First-principles data

formula; symmetry; method; remark; formation enthalpy [eV/atom]
K-Sn compound KSn2; Fd-3m; PBE; doubtful; -0.16
lacunar spinel GaMo4Se8; -; PET-OMat-S (machine-learned potential); -; -0.60